First-principles data

Ca1 Fe1 La1 Mo1 O6 (space group No. 7) by r2SCAN+U => gap slope with pressure -0.9 meV/GPa, theoretical gap slope with log volume 0.16 eV, theoretical least direct gap slope with log volume 0.46 eV, log moment slope with log volume 0.22, hydrostatic bulk modulus 179 GPa
BaAgSF (space group P4/nmm) by DFT-r2SCAN => gap slope with pressure 47.1 meV/GPa, theoretical gap slope with log volume -2.72 eV, theoretical least direct gap slope with log volume -2.72 eV, hydrostatic bulk modulus 57.7 GPa
vacancy-ordered double perovskite K₂TiCl₆ by r2SCAN+rVV10 => gap slope with pressure -37.0 meV/GPa, theoretical gap slope with log volume 0.77 eV, theoretical least direct gap slope with log volume 0.80 eV, hydrostatic bulk modulus 20.8 GPa
alpha-oxalic acid (C₂H₂O₄) by r2SCAN+rVV10 => gap slope with pressure -23.4 meV/GPa, theoretical gap slope with log volume 0.54 eV, theoretical least direct gap slope with log volume 0.54 eV, hydrostatic bulk modulus 23.3 GPa
F1 Fe1 O4 Sr3 (space group No. 140) by r2SCAN+U => gap slope with pressure 1.0 meV/GPa, theoretical gap slope with log volume -0.09 eV, theoretical least direct gap slope with log volume -0.13 eV, log moment slope with log volume 0.05, hydrostatic bulk modulus 93.6 GPa
As2 Ca1 O8 Zr1 (space group No. 119) by DFT-r2SCAN => gap slope with pressure 42.7 meV/GPa, theoretical gap slope with log volume -6.13 eV, theoretical least direct gap slope with log volume -5.55 eV, hydrostatic bulk modulus 144 GPa
clinokurchatovite CaMgB₂O₅ by DFT-r2SCAN => gap slope with pressure 70.4 meV/GPa, theoretical gap slope with log volume -7.46 eV, theoretical least direct gap slope with log volume -7.46 eV, hydrostatic bulk modulus 106 GPa
Ge1 K4 O4 (space group No. 2) by DFT-r2SCAN => gap slope with pressure 109 meV/GPa, theoretical gap slope with log volume -4.33 eV, theoretical least direct gap slope with log volume -4.73 eV, hydrostatic bulk modulus 39.6 GPa
As2 O10 Sr1 V2 (space group No. 19) by r2SCAN+U => gap slope with pressure -15.5 meV/GPa, theoretical gap slope with log volume 1.34 eV, theoretical least direct gap slope with log volume 1.34 eV, log moment slope with log volume 0.41, hydrostatic bulk modulus 86.5 GPa
Sr5(PO4)3Cl (space group P63/m) by DFT-r2SCAN => gap slope with pressure 66.0 meV/GPa, theoretical gap slope with log volume -4.91 eV, theoretical least direct gap slope with log volume -4.98 eV, hydrostatic bulk modulus 74.4 GPa
MgV2O4 (space group P1) by r2SCAN+U => gap slope with pressure -6.4 meV/GPa, theoretical gap slope with log volume 1.13 eV, theoretical least direct gap slope with log volume 1.07 eV, log moment slope with log volume 0.23, hydrostatic bulk modulus 177 GPa
Ag5 O4 Si1 (space group No. 58) by DFT-r2SCAN => gap slope with pressure -12.7 meV/GPa, theoretical gap slope with log volume 1.23 eV, theoretical least direct gap slope with log volume 0.55 eV, hydrostatic bulk modulus 97.2 GPa
Al1 La3 Se7 Zn1 (space group No. 173) by r2SCAN+rVV10 => gap slope with pressure -79.2 meV/GPa, theoretical gap slope with log volume 4.18 eV, theoretical least direct gap slope with log volume 2.40 eV, hydrostatic bulk modulus 52.8 GPa
F1 La1 O4 Te1 (space group No. 12) by DFT-r2SCAN => gap slope with pressure 55.1 meV/GPa, theoretical gap slope with log volume -2.35 eV, theoretical least direct gap slope with log volume -2.35 eV, hydrostatic bulk modulus 42.7 GPa
As1 Cd2 P3 Si2 (space group No. 5) by DFT-r2SCAN => gap slope with pressure -29.5 meV/GPa, theoretical gap slope with log volume 2.34 eV, theoretical least direct gap slope with log volume 2.34 eV, hydrostatic bulk modulus 79.1 GPa
C11H15BF2 (space group P-1) by r2SCAN+rVV10 => gap slope with pressure -135 meV/GPa, theoretical gap slope with log volume 1.66 eV, theoretical least direct gap slope with log volume 1.17 eV, hydrostatic bulk modulus 12.3 GPa
O13 S4 Sr1 (space group No. 15) by DFT-r2SCAN => gap slope with pressure 56.8 meV/GPa, theoretical gap slope with log volume -1.40 eV, theoretical least direct gap slope with log volume -1.40 eV, hydrostatic bulk modulus 24.6 GPa
C₆H₁₀N₄O₄ (space group No. 2) by r2SCAN+rVV10 => gap slope with pressure -17.6 meV/GPa, theoretical gap slope with log volume 0.27 eV, theoretical least direct gap slope with log volume 0.16 eV, hydrostatic bulk modulus 15.5 GPa
Au2 Ba1 F8 (space group No. 97) by DFT-r2SCAN => gap slope with pressure -22.4 meV/GPa, theoretical gap slope with log volume 0.58 eV, theoretical least direct gap slope with log volume 0.38 eV, hydrostatic bulk modulus 25.7 GPa
C₂H₉BKN (space group No. 14) by r2SCAN+rVV10 => gap slope with pressure 120 meV/GPa, theoretical gap slope with log volume -1.37 eV, theoretical least direct gap slope with log volume -1.62 eV, hydrostatic bulk modulus 11.4 GPa
Au1 In1 Te2 (space group No. 121) by r2SCAN+rVV10 => gap slope with pressure 23.5 meV/GPa, theoretical gap slope with log volume -0.52 eV, theoretical least direct gap slope with log volume -0.44 eV, hydrostatic bulk modulus 22.2 GPa
Ag1 Cu1 In2 Se4 (space group No. 82) by r2SCAN+rVV10 => gap slope with pressure 36.1 meV/GPa, theoretical gap slope with log volume -2.14 eV, theoretical least direct gap slope with log volume -2.14 eV, hydrostatic bulk modulus 59.4 GPa
Cr1 S1 Sb1 (space group No. 198) by DFT-r2SCAN => gap slope with pressure 31.7 meV/GPa, theoretical gap slope with log volume -2.59 eV, theoretical least direct gap slope with log volume -1.54 eV, log moment slope with log volume 0.57, hydrostatic bulk modulus 81.5 GPa
TlSCN (space group Pbcm) by DFT-r2SCAN => gap slope with pressure -231 meV/GPa, theoretical gap slope with log volume 4.65 eV, theoretical least direct gap slope with log volume 3.06 eV, hydrostatic bulk modulus 20.1 GPa
N2 O1 Zr2 (space group No. 1) by DFT-r2SCAN => gap slope with pressure -3.7 meV/GPa, theoretical gap slope with log volume 0.79 eV, theoretical least direct gap slope with log volume 0.11 eV, hydrostatic bulk modulus 212 GPa
K2 O26 Pd1 S8 (space group No. 2) by DFT-r2SCAN => gap slope with pressure 21.3 meV/GPa, theoretical gap slope with log volume -0.29 eV, theoretical least direct gap slope with log volume -0.30 eV, hydrostatic bulk modulus 13.5 GPa
Ge1 Pd1 S2 Se1 (space group No. 12) by r2SCAN+rVV10 => gap slope with pressure -105 meV/GPa, theoretical gap slope with log volume 2.43 eV, theoretical least direct gap slope with log volume 2.17 eV, hydrostatic bulk modulus 23.1 GPa
PdCrGeO6 (space group P42nm) by DFT-r2SCAN => gap slope with pressure 3.9 meV/GPa, theoretical gap slope with log volume -0.96 eV, theoretical least direct gap slope with log volume -0.89 eV, log moment slope with log volume 0.43, hydrostatic bulk modulus 248 GPa
CrAsO4 (space group Cmcm) by r2SCAN+U => gap slope with pressure 21.8 meV/GPa, theoretical gap slope with log volume -2.37 eV, theoretical least direct gap slope with log volume -2.37 eV, log moment slope with log volume 0.12, hydrostatic bulk modulus 109 GPa
Sc3O3(PO4) (space group R3m) by DFT-r2SCAN => gap slope with pressure 29.2 meV/GPa, theoretical gap slope with log volume -3.53 eV, theoretical least direct gap slope with log volume -4.08 eV, hydrostatic bulk modulus 121 GPa
Mn2 O6 Pd1 (space group No. 162) by r2SCAN+U+rVV10 => gap slope with pressure -25.1 meV/GPa, theoretical gap slope with log volume 1.07 eV, theoretical least direct gap slope with log volume 1.31 eV, log moment slope with log volume 0.10, hydrostatic bulk modulus 42.9 GPa
Bi1 Ca1 F1 S2 (space group No. 129) by r2SCAN+rVV10 => gap slope with pressure -33.7 meV/GPa, theoretical gap slope with log volume 2.05 eV, theoretical least direct gap slope with log volume 2.06 eV, hydrostatic bulk modulus 61.0 GPa